Task: estimate the r²SCAN+rVV10 result for tetragonal (P42/nmc) Hf0.5Zr0.5O2 with Ca on 6.25% of the cation sites and compensating vacancies on 3.12% of the O sites (clamped to the polar phase's (001) plane at +2% biaxial strain, in its own lowest orientation, one quasi-random Hf15Zr15Ca2O62 cell) (remark: the tetragonal cell is distorted, and is tetragonal only on average).
Answer: mean Bader charge of Hf 2.73 e